Mg on Al's site at the intrinsic stacking fault on (111) in AlP in F-43m (charge -1) was studied in r2SCAN (VASP), where its net atomic charge of Mg from Bader analysis, site nearest the fault plane equals 1.6 e, its distance from Mg on the site closest to the fault plane to its nearest P neighbor equals 2.485 Å, its Mg off-site displacement (site nearest the fault plane) equals 0.00 Å, its Bader charge of Mg far from the fault equals 1.6 e, its shortest Mg–P bond length far from the fault equals 2.478 Å and its off-site shift Δr(Mg) at a site remote from the fault equals 0.01 Å.

A vacancy of O in MgO in Fm-3m (charge 0) was studied in r2SCAN (remark: leaves out electrons in basins with no nucleus), where its mean Bader charge on 6 Mg atoms at 2.1 Å from the defect centre equals 1.63 e and its mean Bader charge on 12 O atoms at 3.0 Å from the defect centre equals -1.68 e.

A Mg atom (in HMgO; bonded to O, and to 3 O of the surface) of the adsorbed product of the step O-Mg(C5H5)* + H2O → O-Mg(OH)* + CpH (earlier: MgCp2 binds at O-H and loses Cp as CpH) on amorphous InGaZnO4 with 6.9 OH per nm² (coverage 0.86 per nm²) was studied in r2SCAN on r2SCAN+rVV10 geometries (remark: one small patch, and a learned potential made the glass; the surface is metastable, as it has a lower form; the product may have lower forms), where its Bader atomic charge q(Mg) in the electronic ground state equals 1.70 e, its Q_Bader of Mg (final state, incl. core-hole charge) equals 2.30 e and its Bader electrons gained by the adsorbate upon core-hole creation (overestimates the charge transfer) equals 0.36.

an Mg atom dissolved interstitially in amorphous TiO2 (defect charge +2, ensemble average over cells) was studied in r2SCAN (remark: a learned potential made the glass), where its Bader atomic charge of Mg at the migration starting point equals 1.78 e, its total spin moment at the initial state (IS) of the hop equals 0 Bohr magnetons, its shortest interatomic distance to Mg in the initial state of migration equals 2.01 Å and its network deformation energy of the glass in the initial configuration of the diffusion hop equals 1.63 eV.

Within r2SCAN on r2SCAN+rVV10 geometries, a Mg atom (bonded to 4 C, and to 4 Cu of the surface) of intact adsorbed MgCp2 on bare Cu(111) slab (surface coverage 1.14 nm⁻²) (remark: partly dissociated, with a bond stretched by over 18%; at best metastable, as a reacted form is lower) is found to have a Bader atomic charge q(Mg) in the electronic ground state of 1.55 e, a Q_Bader of Mg (final state, incl. core-hole charge) of 1.34 e and a Bader electrons gained by the adsorbate upon core-hole creation (overestimates the charge transfer) of 1.15.

Within r2SCAN+rVV10, Mg single atom on suspended monolayer h-BN with a single V_N defect (in its adsorbed configuration, reached from the upper face) is found to have an electrons lost by Mg according to Bader charge analysis of 0.58 e, a m_Hirshfeld(Mg) of 0.63 Bohr magnetons, a total magnetic moment of 1 Bohr magnetons and a minimum Mg–B distance of 2.42 Å.

A Mg atom (bonded to 4 O of the surface) of the adsorbed product of the step O-H* + O-Mg(C5H5)* → (O)2Mg* + CpH (earlier: MgCp2 binds at O-H and loses Cp as CpH) on amorphous SiO2 with 4.1 OH per nm² (coverage 0.69 per nm²) was studied in r2SCAN on r2SCAN+rVV10 geometries (remark: one small patch, and a learned potential made the glass; the surface is metastable, as it has a lower form; the product may have lower forms), where its Bader atomic charge q(Mg) in the electronic ground state equals 1.71 e, its Q_Bader of Mg (final state, incl. core-hole charge) equals 2.33 e and its Bader electrons gained by the adsorbate upon core-hole creation (overestimates the charge transfer) equals 0.38.

Within r2SCAN, Mg on Hf's site next to a vacancy of O in HfZrO4 in Pc (polar orthorhombic phase, Hf and Zr in alternate (001) planes, charge 0, on the O site with 2 Hf at 2.04 to 2.13 Å and 1 Zr at 2.17 Å, atom: Mg with 6 O at 2.04 to 2.42 Å, part of the defect) is found to have a ground-state q_Bader(Mg) of 1.70 e.